1. TiTaRu2 (space group Cmmm), Hf substituting for Ti (site 2 of 2), 1 in 6: DFT-r2SCAN substitution energy 0.2 eV
2. NbVMo3 (space group C2/c, No. 15), Fe_Mo (next to 7 Mo, 6 Nb and 1 V), sublattice concentration 1/18: PET-OMat-S (machine-learned potential) substitution energy 0.7 eV
3. Cd5ZnS4Te2 (space group P3m1, No. 156), Br_Te (site 2 of 2), sublattice concentration 1/8: DFT-PBEsol substitution energy -0.2 eV
4. MgCdZn4O6 (space group P3), Li substituting for Zn (site 1 of 2), 1 in 12: DFT-HSE06 (remark: doubtful: it includes the strain energy of another functional's geometry) substitution energy 1.9 eV
5. Pt2Ag (space group P3, No. 143), Au_Pt (site 1 of 4), sublattice concentration 1/24: PET-OMat-S (machine-learned potential) substitution energy 0.0 eV
6. Pd3In7 (space group Im-3m, No. 229), Mg_Pd, sublattice concentration 1/12: r2SCAN+D3(BJ) (remark: doubtful: it includes the strain energy of another functional's geometry) substitution energy 1.7 eV
7. TiAu9 (space group C2/m, No. 12), In_Au (site 2 of 5), sublattice concentration 1/27: DFT-r2SCAN substitution energy -0.5 eV
8. Ba5Nb4O15 (space group P-3m1, No. 164), Ta_Nb (3-fold site), sublattice concentration 1/4: DFT-r2SCAN substitution energy -0.4 eV
9. Ta2Si (space group Pnma, No. 62), Ti_Ta (10-fold site), sublattice concentration 1/16: DFT-HSE06 substitution energy -0.4 eV
10. tetragonal CsO2, Rb_Cs, sublattice concentration 1/8: MACE-MPA-0 (machine-learned potential) substitution energy 0.1 eV
11. RbYbO2 (space group R-3m, No. 166), S_O, sublattice concentration 1/14: SevenNet-l3i5 (machine-learned potential) substitution energy 1.7 eV
12. MnRh2Ga (space group Fm-3m, No. 225), Co_Mn, sublattice concentration 1/8: MACE-MPA-0 (machine-learned potential) substitution energy 1.1 eV
13. Li2PtH6 (space group Fm-3m), Fe substituting for Pt, 1 in 8: DFT-r2SCAN substitution energy 3.8 eV
14. Y4RuPt3 (space group P4/mmm, No. 123), La_Y (14-fold site), sublattice concentration 1/16: DFT-PBEsol substitution energy 0.5 eV
15. CaCuO2 (space group P4/mmm, No. 123), Cd_Cu, sublattice concentration 1/8: r2SCAN+SOC substitution energy 0.4 eV
16. Ti4C3N (space group Pm-3m, No. 221), P_N, sublattice concentration 1/4: DFT (LDA) (remark: doubtful: it includes the strain energy of another functional's geometry) substitution energy 4.1 eV
17. TaCo3 (space group P63/mmc, No. 194), Cu_Co, sublattice concentration 1/18: SevenNet-0 (machine-learned potential) substitution energy 0.5 eV
18. CaF2 (space group Fm-3m), W substituting for Ca, 1 in 8: DFT-r2SCAN substitution energy 10.9 eV
19. PtN2O2 (space group R-3m, No. 166), Ni_Pt, sublattice concentration 1/7: rVV10 substitution energy -0.5 eV
20. Ba4N2F (space group R-3m, No. 166), O_N, sublattice concentration 1/8: DFT-r2SCAN substitution energy -3.6 eV
21. DyCu4In (space group F-43m, No. 216), Sn_In, sublattice concentration 1/4: DFT-HSE06 (remark: doubtful: it includes the strain energy of another functional's geometry) substitution energy -3.6 eV
22. BeZnSi2P4 (space group I-4), Ga substituting for Zn, 1 in 4: vdW-DF2 substitution energy 1.2 eV
23. Ti2MoGa2 (space group P4/mbm, No. 127), Ge_Ga, sublattice concentration 1/12: DFT-r2SCAN substitution energy -0.7 eV
24. MgZr3O (space group Pm-3m, No. 221), B_O, sublattice concentration 1/8: r2SCAN+rVV10 (remark: doubtful: it includes the strain energy of another functional's geometry) substitution energy 4.2 eV